Computed values

compound & space group & case & method & a [Å] & unit-cell parameter c [Å] & crystal density [g/cm³] & avg. NN distance rNN [Å] & minimum first-shell coordination distance d_min of W [Å] & distance from W to its farthest first-shell neighbor [Å] \\
\hline
WMoS3Se & P3m1 & +3% biaxial strain parallel to (0001) & PBE+D3(BJ) & 3.276 & 12.15 & 6.689 & 2.447 & 2.435 & 2.435 \\